Calculated properties

When Ca4Po3Te (Pm-3m) (+3.6% biaxial strain in the (001) plane) is calculated with r2SCAN, the calculated density is 5.216 g cm⁻³, the ⟨dNN⟩ is 3.212 Å, the shortest bond length from Ca to its first coordination sphere is 3.212 Å, the maximum first-shell bond length around calcium is 3.367 Å and the (001) out-of-plane strain is -1.158 %.
When tetragonal Au₃K₂Cs (P4/mmm) is calculated with r2SCAN, the calculated density is 6.742 g cm⁻³, the ⟨dNN⟩ is 3.440 Å, the cell length a is 4.059 Å, the c lattice constant is 11.99 Å and the mean bond length between the K site and its 8 nearest neighbours is 3.406 Å.
When hexagonal ZnCsAs (P6₃/mmc) is calculated with r2SCAN, the calculated density is 4.907 g cm⁻³, the ⟨dNN⟩ is 2.916 Å, the cell length a is 4.251 Å, the c lattice constant is 11.81 Å and the mean bond length between the Cs site and its 12 nearest neighbours is 3.840 Å.
Measurements on Ti2S (Pnnm) find a density of 4.8 g/cm³. When trigonal Ti₂S (P-3m1) is calculated with r2SCAN, the calculated density is 4.380 g cm⁻³, the ⟨dNN⟩ is 2.418 Å, the cell length a is 3.287 Å, the c lattice constant is 5.178 Å and the mean bond length between the Ti site and its 3 nearest neighbours is 2.418 Å.
When monoclinic PtSiO₃ (C2/m) is calculated with r²SCAN+rVV10, the calculated density is 7.555 g cm⁻³, the ⟨dNN⟩ is 1.732 Å, the cell length a is 12.48 Å, the lattice parameter b is 2.949 Å, the c lattice constant is 6.839 Å and the β angle of the conventional unit cell is 108.8 °.
We ran r2SCAN on orthorhombic Ga₃In₂P₃Te₂Se (Pmm2) and found that its calculated density is 5.050 g cm⁻³, its ⟨dNN⟩ is 2.467 Å, its cell length a is 4.047 Å, its lattice parameter b is 12.33 Å, its c lattice constant is 5.707 Å and its mean interatomic distance between selenium and its 2 nearest neighbouring atoms is 2.543 Å.
When ScTe (hexagonal, P63/mmc) is measured, the density is 5.65 g/cm³ (298 K). We ran r2SCAN on tetragonal ScTe (P4/nmm) and found that its calculated density is 5.583 g cm⁻³, its ⟨dNN⟩ is 2.918 Å, its cell length a is 4.017 Å, its c lattice constant is 6.363 Å and its shortest interatomic distance involving Sc is 2.918 Å.
We ran r2SCAN on BeOsPb (I4mm) and found that its calculated density is 14.01 g cm⁻³, its ⟨dNN⟩ is 2.431 Å, its cell length a is 3.178 Å, its c lattice constant is 9.539 Å and its mean bond length between the Pb site and its 10 nearest neighbours is 2.980 Å.